DFT results

GaB2N3 in P3m1 by MACE-MPA-0 (machine-learned potential) (remark: without LO-TO splitting) -> ω_max(Γ) 1112 cm-1
Ta2TiNi in P4mm by HSEsol -> calculated E_gap 0.00 eV
Sn3SiGe4 in Amm2, +1% biaxial strain in the (100) plane by rev-vdW-DF2 -> lowest Γ-point phonon frequency excluding acoustic modes (imaginary reported as negative) 39.65 cm-1
Sc2Mn2CoNi3 in Fmmm by SevenNet-l3i5 (machine-learned potential) (remark: doubtful: it relaxed to a cell whose proportions differ from the given one's by over 8%; without LO-TO splitting) -> ω_max(Γ) 284 cm-1
Rb2HfI6 in R-3 by PBEsol -> calculated direct band gap 2.129 eV
Sc3PtIn2 in P4/mmm by PBEsol -> crystal density 7.650 g/cm3, mean nearest-neighbour (NN) spacing 2.934 angstrom, lattice parameter along the a axis 3.316 angstrom, unit-cell parameter c 11.05 angstrom, average distance from the Pt site to its 8 nearest neighbors 2.814 angstrom
Co2PtAl3 in P4/mmm by PBEsol -> formation energy -0.72 eV/atom
Co2AgAl2 in C2/m by HSEsol -> magnetic moment per atom 0.73 Bohr magnetons per atom
ZrSe2 in R-3m, +1.5% biaxial strain in the (0001) plane, other dimensions held by rev-vdW-DF2 -> E_strain 4.382 meV/atom, mean biaxial stress (tension positive) 1.818 GPa
TiNbGe2As2 in P4mm by HSE06 -> calculated E_gap 0.00 eV
MoTiCN in P2/m by HSE06 -> volume per atom 9.7 Å³ per atom
NaCeS2 in R-3m by r2SCAN (remark: without LO-TO splitting) -> ω_max(Γ) 251 cm-1
cubic perovskite BaNbO3 in Pm-3m by LDA (remark: without LO-TO splitting) -> ω_max(Γ) 567 cm-1
AgBiOTe in P4/nmm by PBEsol (remark: doubtful: the differences between the cells may be largely numerical noise or rounding; without LO-TO splitting) -> ω_max(Γ) 363 cm-1
BaYZn in P4/mmm by LDA -> near-Fermi-level density of states (DOS, window half-width ≈ 0.2 eV) 1.142 states/eV per atom
CsK3AuCl3 in Pm-3m, +3% biaxial strain in the (111) plane, other dimensions held by r2SCAN -> mean nearest-neighbour (NN) spacing 3.381 angstrom, minimum first-shell coordination distance d_min of Cl 3.381 angstrom, distance from Cl to its farthest first-shell neighbor 3.381 angstrom
β-BeO by PBEsol on HSE06 bands with spin–orbit coupling -> isotropic average of the electron mobility at T = 300 K 432.2 cm² V⁻¹ s⁻¹, basal-plane electron mobility at 300 K 406.9 cm² V⁻¹ s⁻¹, μn (∥ c, T = 300 K) 482.8 cm² V⁻¹ s⁻¹, average in-plane electron mobility at 300 K (strain plane) 444.8 cm² V⁻¹ s⁻¹, μe at 300 K (⊥ strained plane) 406.9 cm² V⁻¹ s⁻¹
TiAlO3 in R-3, +1% biaxial strain in the (0001) plane by r2SCAN+D3(BJ)-ATM -> magnetic moment per atom 0.20 Bohr magnetons per atom
Cs2K2ZnSb2 in R-3m by PBEsol -> elastic-constant Debye temperature TD 124.9 K
SrHgCu2As2 in P-3m1 by BEEF-vdW -> formation energy -0.25 eV/atom
Ag2FePbS4 in Fmm2 by rev-vdW-DF2 -> calculated E_gap 0.00 eV
Y3ScC2Te2 in P3m1 by PET-OMat-S (machine-learned potential) -> volume per atom 21.4 Å³ per atom
In4GaAs5 in I-4 by PET-MAD-S 1.6 (machine-learned potential) -> G_Hill 27.87 GPa, VRH Young's modulus 71.78 GPa, elastic constant C11 87.35 GPa, elastic constant C12 37.40 GPa, elastic constant C13 44.62 GPa, elastic constant C33 79.84 GPa
PtNiAl2 in I-4m2 by r2SCAN -> product of resistivity and electron mean free path in the ab plane 11.60 10⁻¹⁶ Ω m², ρλ along the c-axis 20.25 10⁻¹⁶ Ω m²